| Formula | Space group | Theory | Result | measured |
|---|---|---|---|---|
| corundum-type cobaltic oxide | - | HSE06 | volume 8.4 Å³/atom | - |
| aluminum oxide | Pnnm | r2SCAN | density 3.31 g/cm³; energy above competing phases 74 meV/atom; cohesive energy 6.38 eV/atom | Al2O3 (phase not stated): density 3.95 g/cm³ (fibre), cohesive energy 3077 kJ/mol (298 K, atomisation enthalpy at 25 C, from thermochemical cycle) |
| TiSi2O3N2 | Cmcm | r2SCAN | theoretical least direct gap 2.39 eV | - |
| Mg3B4O | P3m1 | r2SCAN | density 2.71 g/cm³; energy above competing phases 93 meV/atom; cohesive energy 4.88 eV/atom; states at Fermi level 0.21 per eV per atom | - |